bare Cu(111) surface, ordered monolayer of the phosphonic acid C18H39O3P (R-PO(OH)2 → RPO3* + H2, R = octadecyl), 5.21 molecules/nm², 2 per cell by rev-vdW-DF2 (remark: this kind of calculation missed its lab check; includes a rearrangement of the surface) => coating thickness t (highest atom of the surface before coating to highest atom of the monolayer, H ignored) 23.5 Å